Task: estimate the r²SCAN+rVV10//rev-vdW-DF2 result for *SiF3I → *SiF2I + *F on t-WSi2(112) (tetragonal phase, Si-terminated) (remark: not checked against measurements).
Answer: reaction energy for separately adsorbed reactants and products -1.26 eV

Task: estimate the HSE06-D3(BJ)//r²SCAN+rVV10 with a ωB97M-V cluster correction result for the etch step (*O)2(*SiF)SiF + F(g) → (*O)(*SiF)SiF2 + *O• (F• breaking the Si-O back bond, from the Si side; O inserted in two of its back bonds) on dimer-reconstructed Si(100)-(2×1) surface with each dimer atom capped by one F (1.18 nm² cell) (remark: not checked against measurements; other bonds change too).
Answer: reaction energy referenced to the separated reactants -4.31 eV

Q: What does r²SCAN+rVV10 give for the reaction [C5H7O2]* + WF6 → F* + [C5H7O2]WF5 at a full inhibitor layer of acetylacetone (enol) (bound by Hacac + NH2* → C5H7O2* + NH3; 3.4 per nm²) on amorphous Si3N4 with 4.3×10¹⁴ cm⁻² NH2 and 4.3×10¹⁴ cm⁻² NH (1.16 nm² cell) (remark: not checked against measurements; its edge-sharing tetrahedra may be unusually reactive; one patch of a glass that a learned potential made; the slab has a lower form)?
A: The ΔE_rxn (separated reactants → adsorbed products) is -0.69 eV and the overall reaction energy, separated reactants to separated products is -0.30 eV.

Q: What does optB88-vdW//r²SCAN+rVV10 give for the reaction [C4H11O3Si]H* + HfCl4 → [C4H11O3Si]HfCl3* + HCl at a full inhibitor layer of butyltrihydroxysilane (bound by Si(nBu)(OH)3 → SiC4H11O3* + ½ H2; 5.4 per nm²) on bare W(110) (1.48 nm² cell) (remark: not checked against measurements; a product has no bond to the surface, and might desorb; the separated products may be too high)?
A: The overall reaction energy, separated reactants to separated products is 0.83 eV.

Task: estimate the RPBE//rev-vdW-DF2 result for splitting of CH3CH(CH3)NCH(O)CHNCH(CH3)CH3* into co-products CH3CH(CH3)NCHCHO* and CH3CH(CH3)N* on the (111) face of nickel (remark: not checked against measurements).
Answer: reaction energy for separately adsorbed reactants and products -1.32 eV

Q: What does optB88-vdW//rev-vdW-DF2 give for the reaction CH3C(C)C(CH3)O* + O* → CH3C(C)C(CH2)O* + OH* on Ru(0001) (remark: not checked against measurements)?
A: The reaction energy for separately adsorbed reactants and products is 0.58 eV.

Task: estimate the optB88-vdW//rev-vdW-DF2 result for the reaction Ta(NH2)Cl* → Ta(NH)Cl* + H* on N-terminated ε-TaN(10-11) (remark: this method puts whole depositions too far uphill).
Answer: reaction energy for separately adsorbed reactants and products -1.05 eV

Task: estimate the rev-vdW-DF2 result for SiN(CH3)2* → N(CH3)2* + Si* on Mo(110) (remark: not checked against measurements).
Answer: reaction energy for separately adsorbed reactants and products -0.35 eV